First-principles data

Task: estimate the r2SCAN result for Ca3Au2Zn9 (Immm).
Answer: electric field gradient V_zz at Au 22.9 ×10²¹ V/m², asymmetry parameter of the electric field gradient at Au 0.57, Au quadrupolar coupling magnitude 303 MHz and frequency of the uppermost Au NQR line 159 MHz

Q: What does r2SCAN give for Pd4AuIn3 (P4/mmm)?
A: The electric field gradient V_zz at Au is -4.11 ×10²¹ V/m² and the asymmetry parameter of the electric field gradient at Au is 0.00.

Task: estimate the r2SCAN result for Y2Ir2In (C2/c).
Answer: electric field gradient V_zz at Ir -18.2 ×10²¹ V/m², asymmetry parameter of the electric field gradient at Ir 0.75, Ir quadrupolar coupling magnitude 358 MHz and frequency of the uppermost Ir NQR line 195 MHz

Task: estimate the r2SCAN result for Pd4AuSb (C2/m).
Answer: electric field gradient V_zz at Au 15.9 ×10²¹ V/m², asymmetry parameter of the electric field gradient at Au 0.44, Au quadrupolar coupling magnitude 210 MHz and frequency of the uppermost Au NQR line 108 MHz